First-principles data

- the gas-phase dissociation IrCp(C2Me2) → Ir(C2Me2) + Cp, C2Me2: 2-butyne: ωB97M-V//ωB97X-D3(BJ) (remark: not checked against measurements) bond dissociation energy at 0 K 4.93 eV
- the gas-phase dissociation TaCl5(py) → TaCl5 + pyridine, py: pyridine: PBE0-D3(BJ)//ωB97X-D3(BJ) (remark: not checked against measurements) bond dissociation energy at 0 K 1.26 eV
- Cl atom loss from gaseous InHFCl to form InHF: PBE0-D3(BJ)//ωB97X-D3(BJ) (remark: not checked against measurements) bond dissociation energy at 0 K 3.84 eV
- I atom loss from gaseous MoI$_{4}$ to form MoI$_{3}$: CCSD(T)//ωB97X-D3(BJ) (remark: not checked against measurements) bond dissociation energy at 0 K 2.24 eV
- F atom loss from gaseous MoF$_{3}$(NH$_{2}$) to form MoF$_{2}$(NH$_{2}$): ωB97M-V//ωB97X-D3(BJ) (remark: not checked against measurements) bond dissociation energy at 0 K 4.57 eV
- Cl atom loss from gaseous CHClBr to form CHBr: B2GP-PLYP-D3(BJ)//ωB97X-D3(BJ) (remark: not checked against measurements; a ground state's spin is unsure) bond dissociation energy at 0 K 3.68 eV
- I atom loss from gaseous InI$_{3}$ to form InI$_{2}$: CCSD(T)//ωB97X-D3(BJ) (remark: not checked against measurements) bond dissociation energy at 0 K 2.53 eV
- gas-phase dissociation InMe(NH2) → In(NH2) + CH3: CCSD(T)//ωB97X-D3(BJ) (remark: not checked against measurements) bond dissociation energy at 0 K 0.73 eV
- Br atom loss from gaseous CFCl$_{2}$Br to form CFCl$_{2}$: B2GP-PLYP-D3(BJ)//ωB97X-D3(BJ) (remark: not checked against measurements) bond dissociation energy at 0 K 2.44 eV
- gas-phase dissociation TiMe → Ti + CH3: CCSD(T)//ωB97X-D3(BJ) (remark: not checked against measurements; a ground state's spin is unsure) bond dissociation energy at 0 K 1.99 eV
- gas-phase dissociation Et2S2 → CH3CH2SS + C2H5, parent molecule: diethyl disulfide: CCSD(T)//ωB97X-D3(BJ) (remark: not checked against measurements) bond dissociation energy at 0 K 2.48 eV
- the gas-phase dissociation GaMe3(C2H4) → GaMe3 + C2H4: PBE0-D3(BJ)//ωB97X-D3(BJ) (remark: not checked against measurements) bond dissociation energy at 0 K 0.22 eV